DFT results

compound  system  method  remark  lg θ_eq for molecular adsorption at 250 °C, with no reactions considered
clean Mo(110)  1-hexene adsorbed, surface cell area 1.12 nm², p = 10 Pa  transition-state theory on optB88-vdW//r2SCAN+rVV10  not checked against measurements  0.0
a-HfO₂ with a surface OH coverage of 6.7 per nm²  (cyclopentadienyl)tris(dimethylamido)hafnium adsorbed on a full inhibitor layer of butanoic acid (bound by nPrCOOH + OH* → C4H7O2* + H2O; 5.0 per nm²), less one molecule per cell,, surface cell area 1.19 nm², p = 10 Pa  transition-state theory on optB88-vdW//r2SCAN+rVV10  not checked against measurements; one patch of a glass that a learned potential made; with estimated vibrations  -4.0
Ge(100)-(2×1), with one H on each dimer atom  butanethiol adsorbed, 1.28 nm² cell, gas at 10 Pa  transition-state theory on ωB97M-V//r2SCAN+rVV10  not checked against measurements  -8.5
amorphous Si3N4 with 4.3 NH2 and 4.3 NH per nm², carrying the product of Ru(dmbd)(CO)3 → Ru(dmbd)(CO)2* + CO  H2 adsorbed, surface cell area 1.16 nm², p = 10 Pa  transition-state theory on optB88-vdW//r2SCAN+rVV10  not checked against measurements; one patch of a glass that a learned potential made; the slab has a lower form  -7.7